Simulation summary

Formula, System, Method, Remark, Result
amorphous SiO2 with 4.1 OH/nm², "reaction [C4H9O3P]H* + MoO2Cl2 → [C4H9O3P]MoO2Cl* + HCl at a full inhibitor layer of butylphosphonic acid (bound by BuPO3H2 + OH* → PC4H10O3* + H2O; 3.4 per nm²), less one molecule per cell,, in-plane cell area 1.45 nm², pressure of the gas 10 Pa", transition-state theory on ωB97M-V//r2SCAN+rVV10, not checked against measurements; a chelated product may be lower; one patch of a glass that a learned potential made; the slab has a lower form; with estimated vibrations, −kB d ln k_des/d(1/T) of the gaseous product at 400 °C 0.29 eV; log10 k_des (k_des in s⁻¹) for the gaseous product at 400 °C 12.9
m-HfO2(-111) with surface hydroxyls present as bridging OH (2.3 nm⁻²) and terminal OH (2.3 nm⁻²), "reaction O-H* + HfCl4 → O-HfCl3* + HCl, in-plane cell area 1.31 nm², pressure of the gas 10 Pa", transition-state theory on r2SCAN+rVV10, not checked against measurements; with estimated vibrations, −kB d ln k_des/d(1/T) of the gaseous product at 250 °C 0.61 eV; log10 A (s⁻¹) for desorption of the gaseous product at 250 °C 16.4; log10 k_des (k_des in s⁻¹) for the gaseous product at 250 °C 10.6
amorphous Al2O3 with 7.2 OH/nm², "reaction C4H11O3Si* + H* → C4H10 + H2O3Si* at a full inhibitor layer of butyltrihydroxysilane (bound by Si(nBu)(OH)3 + OH* → SiC4H11O3* + H2O; 3.6 per nm²), supercell area of 1.11 nm²", transition-state theory on r2SCAN+rVV10, this method missed its lab check on layers' densities and losses; one patch of a glass that a learned potential made; the slab has a lower form, −kB d ln k_des/d(1/T) of the gaseous product at 250 °C 0.27 eV; log10 A (s⁻¹) for desorption of the gaseous product at 250 °C 15.4; log10 k_des (k_des in s⁻¹) for the gaseous product at 250 °C 12.8